Calculated properties

intermetallic AuCdSn₂ [P3̄m1], neutral antisite Au on the Cd sublattice (Au_{Cd}), 36-atom cell, chemical potentials of the pure elements; DFT-PBEsol; E_form -0.24 eV